DFT results

| compound | case | method | remark | result |
|---|---|---|---|---|
| surface reaction (CH3)2NNH2_ads → CH3N(CH2)NH2_ads + H_ads on Ir(111) with 7.8 × 10¹⁴ cm⁻² of preadsorbed Cl | 1.03 nm² cell | optB88-vdW//rev-vdW-DF2 | the same calculation in rev-vdW-DF2 missed its lab check on clean surfaces' barriers; the search may have missed a lower arrangement of the layer; any barrier to entering the layer is left out | energy of the transition state relative to the gas-phase reactant -0.46 eV |
| reaction RhCp(CO)2* → Rh(cyclo[CCHCHCHCH])(CO)2* + H* on Rh(211) precovered with 7.9 NH per nm² | 1.78 nm² cell | rev-vdW-DF2 | this method missed its lab check on clean surfaces' barriers; the barrier may be too low, as DFT didn't follow the whole path; DFT didn't follow the whole path; the saddle is mainly another motion than the bond's breaking | energy of the transition state relative to the gas-phase reactant -2.05 eV |
| dissociation of adsorbed Al(C2H5)3 into adsorbed Al(C2H5)2 and C2H5 on the Al/Rh-terminated RhAl(110) surface bearing 5.9 Cl atoms per nm² | 1.01 nm² cell | RPBE//rev-vdW-DF2 | the saddle has no imaginary mode on a rigid slab; the layer rearranges into a higher form than its reference, and a lower one may exist; any barrier to entering the layer is left out | energy of the transition state relative to the gas-phase reactant 0.97 eV |
| SiI3OCH3* → CH3O* + SiI3* on HfSi(210) (Si-term., b < c < a) | - | r2SCAN+rVV10//rev-vdW-DF2 | the same calculation in rev-vdW-DF2 missed its lab check; the path may rise further; it probably has a faster way to split; only an estimate, as no saddle converged | energy of the transition state relative to the gas-phase reactant -2.39 eV |
| SiI2(ads) → SiI(ads) + I(ads) on hexagonal MoSi2(10-11) (Si termination) | - | rev-vdW-DF2 | this method missed its lab check | energy of the transition state relative to the gas-phase reactant -2.63 eV |
| reaction MoH2(EtCp)2* → MoH2(cyclo[C(CHCH3)CHCHCHCH])(EtCp)* + H* on Mo(110) precovered with 9.1 H per nm² | 1.75 nm² cell | RPBE//rev-vdW-DF2 | - | energy of the transition state relative to the gas-phase reactant -0.77 eV; energy of the transition state less that on the clean surface, both relative to the gas 0.92 eV |
| Al(C2H5)3* → Al(C2H5)2* + C2H5* on F-precovered, Al-terminated RuAl(100) (11.2 F/nm²) | 1.07 nm² cell | r2SCAN+rVV10//rev-vdW-DF2 | the same calculation in rev-vdW-DF2 missed its lab check on clean surfaces' barriers; the layer rearranges into a higher form than its reference, and a lower one may exist; any barrier to entering the layer is left out | energy of the transition state relative to the gas-phase reactant -1.45 eV |
| the reaction SiCl4* → SiCl3* + Cl* on Co/Si-terminated CoSi(100) precovered with 0.6 iPr-dad per nm² | 1.56 nm² cell, iPr-dad: 1,4-diisopropyl-1,4-diazabutadiene | optB88-vdW//rev-vdW-DF2 | the same calculation in rev-vdW-DF2 missed its lab check on clean surfaces' barriers; any barrier to entering the layer is left out; DFT didn't follow the whole path | energy of the transition state relative to the gas-phase reactant -0.51 eV |